Calculated properties

Calculations on a V_Pt[0] center (11-fold site) in tetragonal ScPt5Si in P4/mmm (28-atom cell, μi = μi(pure element)) with r2SCAN meta-GGA yield an energy of formation of 2.02 eV. Calculations on a V_Pd[0] center (site 2 of 5) in tetragonal WPd12In3 in P4/mmm (32-atom cell, μi = μi(pure element)) with r²SCAN+rVV10 yield an energy of formation of 1.48 eV. With r²SCAN+rVV10, we obtain for hexagonal V4InGaC2 in P-6m2 (remark: doubtful: it includes the strain energy of another functional's geometry) a formation energy per atom of -0.54 eV atom⁻¹. With r2SCAN meta-GGA, we obtain for Pb substituting for Ga in Hf2Mn3Ga in P63/mmc (1 in 6) a lattice parameter a of 4.967 Å, a cell parameter along the c axis of 8.212 Å, a mean distance between the dopant and its 6 nearest neighbours of 2.666 Å and a lattice volume change on a per-atom basis of 2.089 %. With DFT (PBEsol), we obtain for monoclinic Mg2Zr4In9Pb in Cm (intermediate pair configuration) a DOS within ~0.4 eV of EF of 0.494 states/eV per atom and a pair association energy (negative favors association) of -0.064 eV. With PBEsol+U, we obtain for tetragonal Nb5Te4 in I4/m a DOS within ~0.4 eV of EF of 0.617 states/eV per atom. With HSE06 hybrid DFT, we obtain for a Ni_Co center in orthorhombic Ru3CoRh2Al6 in Cmmm (1-in-4 replacement) a DOS within ~0.4 eV of EF of 0.268 states/eV per atom. Calculations on Ruddlesden–Popper Cs2PbCl2I2 with PET-MAD-S 1.6 (machine-learned potential) yield a volume of 44.2 Å³/atom. With HSE06 hybrid DFT, we obtain for WAg in Cmme a DOS within ~0.2 eV of EF of 0.386 states/eV per atom and an average Fermi velocity of 6.659 10⁵ m/s. With r2SCAN meta-GGA, we obtain for hexagonal Y3Ir2RhZn3 in P-62m a formation energy per atom of -0.77 eV atom⁻¹. With PBEsol+DMFT, we obtain for a Be_Cu center (4-fold site) in paramelaconite (Cu4O3) (x_Be = 6.25%) a max. long-lived d moment (PM state) of 0.855 μB and a largest instantaneous d-shell magnetic moment of 0.952 μB. With HSE06 hybrid DFT, we obtain for the (100) surface of K5H4F in Immm (3.9 Å film) an ionization energy of 4.16 eV. With MS0, we obtain for a Ca_Mo center in monoclinic molybdenum diarsenide (MoAs2) in C2/m (x_Ca = 25%) a DOS within ~0.4 eV of EF of 0.303 states/eV per atom. With r2SCAN meta-GGA, we obtain for orthorhombic Ti3Ru3IrPt2Sn3 in Imm2 a volume of 15.8 Å³/atom. With HSE06 hybrid DFT, we obtain for monoclinic FeTaNbO6 in Cm a magnetic moment per atom of 0.44 Bohr magnetons per atom. Calculations on a nanosheet of monoclinic WMo2Se4Te2 in Cm (1 ML) with PET-OMat-S+D3(BJ) (machine-learned potential) yield a formation energy per atom of -0.37 eV atom⁻¹. With MACE-MPA-0 (machine-learned potential), we obtain for tetragonal TiVNi2Ge4 in I4/mmm a compression modulus of 152 GPa. With DFT (PBEsol), we obtain for CaTi2InGa3 in Fmm2 a compression modulus of 86 GPa. With HSE06 hybrid DFT, we obtain for tetragonal Cu6MnO8 in I4/mmm (remark: doubtful) a highest spin moment of any atom of 3.923 μB. With r²SCAN+SOC, we obtain for a H_i[0] center in triclinic ScZr4N in P-1 (periodic cell with 36 atoms) a DOS within ~0.4 eV of EF of 0.847 states/eV per atom. With r²SCAN+rVV10, we obtain for a Ta_Zr center (next to 6 S) in trigonal Zr3S3Se2Te in P3m1 (1-in-12 replacement) a DOS within ~0.4 eV of EF of 0.300 states/eV per atom. Calculations on cubic thorium disulfide (ThS2) in Fm-3m with EV93 yield a calculated E_gap of 2.91 eV. With DFT (PBEsol), we obtain for a Sc_Sr center (13-fold site) in monoclinic Ba5Sr5Mg2 in C2/m (1-in-15 replacement) a ΔE_sub of 1.12 eV. With r2SCAN meta-GGA, we obtain for the tetragonal Ni2ZrGe2 (100) surface in I4/mmm (d_slab = 5.7 Å) a DOS within ~0.2 eV of EF of 0.704 states/eV per atom.